Computed values

1. cubic BaTiO$_3$, [110] axis strained by +1%, remaining dimensions unchanged: GGA-PBEsol energy relative to the unstrained cell 1.328 meV/atom, uniaxial stress, positive in tension 3.297 GPa
2. bulk Janus 3R-MoSSe, under biaxial strain of -3% in the (0001) plane, other dimensions fixed: PBE+D3(BJ) energy relative to the unstrained cell 28.43 meV/atom, mean in-plane stress, positive in tension -8.826 GPa
3. Sc2InAlN4 (space group P2/m), -0.5% biaxial strain in the (001) plane: MACE-MPA-0+D3(BJ) (machine-learned potential) energy relative to the unstrained cell 0.866 meV/atom, mean in-plane stress, positive in tension -2.608 GPa
4. HfZrO4 (space group P21), +1.2% biaxial strain in the (010) plane: GGA-PBEsol energy relative to the unstrained cell 2.448 meV/atom, mean in-plane stress, positive in tension 3.151 GPa